DFT results

Rb2AgBiCl6 (space group Fm-3m) by LDA (remark: doubtful: it includes the strain energy of another functional's geometry) => formation energy -1.44 eV/atom
SrAlAuS₃ (space group #63) by r²SCAN => formation energy -1.19 eV/atom
Ir₃P₃I₅Cl (space group #157) by HSE06+D3(BJ) => formation energy -0.56 eV/atom
ZrTiNiSi₃ (space group #38) by PBEsol => formation energy -0.61 eV/atom